Calculated properties

HSE06 run on CoPd3 (100) surface [#139], 3.8 Å thick layer finished: electronic density of states near the Fermi level (within about 0.2 eV) = 0.278 states/eV per atom, spin polarisation of the electronic states near the Fermi level = 1.74 %, max. atomic spin moment ms = 2.591 μ_B
optPBE-vdW run on TaSnPt2Se8 [#6], 2D sheet, 2L finished: electronic density of states near the Fermi level (within about 0.2 eV) = 0.280 states/eV per atom
HSE06 run on RuNi (11-20) surface [#156], 3.9 Å thick layer finished: electronic density of states near the Fermi level (within about 0.2 eV) = 0.335 states/eV per atom, spin polarisation of the electronic states near the Fermi level = -0.04 %, max. atomic spin moment ms = 1.625 μ_B
r2SCAN run on VPt4Pd2 [#12] finished: electronic density of states near the Fermi level (within about 0.2 eV) = 0.939 states/eV per atom